DFT results

Calculations on a free-standing (100) film of 8 cation layers cut from rock salt (Fm-3m) MgO (at +2% biaxial strain, bare) with r²SCAN+rVV10 (remark: not checked against measurements) yield a mean surface M–(μ_5-O) bond distance of 2.13 Å and an avg. Bader charge of surface O (CN = 5) of -1.68 e.